Calculated properties

MACE-MPA-0 (machine-learned potential) run on Bi2 La1 Pb1 in P4/mmm, tetragonal (remark: doubtful: the cell and its end members may not have kept one structure) finished: ΔH_mix relative to LaPb3 (Pm-3m) and LaBi3 (Pm-3m) = -11.73 meV atom⁻¹
PBE run on (100) O4 Ti1 Zr1 surface in I-4m2, tetragonal, film 7.8 angstroms in thickness finished: E_vac − E_CBM = 3.93 eV